Simulation summary

Crystal  Case  Theory  Remark  Energy relative to AbbA BcA stacking [meV per unit cell]  Interlayer spacing between the facing atomic planes [Å]  Electrostatic potential step (vacuum above minus below) [mV]
parallel bilayer of MgBr2 on GaSe midway between AbbA BcA and AbbA CaB stacking  registry given bottom first, anions in caps, strained to a shared lattice constant a  r2SCAN+rVV10  not checked against measurements  11.99  3.439  90.1
bilayer of HfSSe (Se-Hf-S from the bottom) on GaSe midway between AbbA BcA and AbbA CaB stacking  registry given bottom first, anions in caps, strained to a shared lattice constant a  r2SCAN+rVV10  not checked against measurements  18.31  3.354  28.9